DFT results

Formula, Symmetry, Case, Theory, Remark, Log10 of the vacancies per host atom needed to trap half of the F (100 °C), Log10 of the vacancies per host atom needed to trap half of the F (400 °C), Log10 of the vacancies per host atom needed to trap half of the F (800 °C)
Ta2AlC, P63/mmc, F trapped at a vacancy of Al, PBEsol on rescaled r2SCAN geometries, not checked against measurements, -15.9, -9.2, -6.1